Calculated properties

At the harmonic transition-state theory on r2SCAN+rVV10//rev-vdW-DF2 level, CH3NH2* dissociation into CH3* and NH2* on Ru(0001) (remark: the same calculation in rev-vdW-DF2 missed its lab check on barriers) shows a log10(k1/s⁻¹), forward step, T = 200 °C of -7.4, a log10(k1/s⁻¹), forward step, T = 300 °C of -3.7, a log10(k1/s⁻¹), forward step, T = 400 °C of -1.1, a 300 °C reverse rate constant per site at unit coverages, log10(k/s⁻¹) of -9.5 and a reactive sticking coefficient at 300 °C (log10) of -7.6. At the harmonic transition-state theory on optB88-vdW//rev-vdW-DF2 level, (CH3)3CN(ads) → CH3C(CH2)(CH3)N(ads) + H(ads) on the Mo(111) surface (remark: the same calculation in rev-vdW-DF2 missed its lab check on barriers) shows a log10(k1/s⁻¹), forward step, T = 200 °C of 6.3, a log10(k1/s⁻¹), forward step, T = 300 °C of 7.4, a log10(k1/s⁻¹), forward step, T = 400 °C of 8.1 and a 300 °C reverse rate constant per site at unit coverages, log10(k/s⁻¹) of 5.1. According to harmonic transition-state theory on RPBE//rev-vdW-DF2, HCN(ads) → CH(ads) + N(ads) on the Rh(111) surface has a log10(k1/s⁻¹), forward step, T = 200 °C of 3.4, a log10(k1/s⁻¹), forward step, T = 300 °C of 5.0, a log10(k1/s⁻¹), forward step, T = 400 °C of 6.2, a 300 °C reverse rate constant per site at unit coverages, log10(k/s⁻¹) of -0.3 and a reactive sticking coefficient at 300 °C (log10) of -5.2. According to harmonic transition-state theory on r2SCAN+rVV10//rev-vdW-DF2, the reaction CH2NC(CH3)NC* → CHNC(CH3)NC* + H* on Ir(111) (remark: the same calculation in rev-vdW-DF2 missed its lab check on barriers) has a log10(k1/s⁻¹), forward step, T = 200 °C of 9.8, a log10(k1/s⁻¹), forward step, T = 300 °C of 10.4, a log10(k1/s⁻¹), forward step, T = 400 °C of 10.8 and a 300 °C reverse rate constant per site at unit coverages, log10(k/s⁻¹) of 7.3.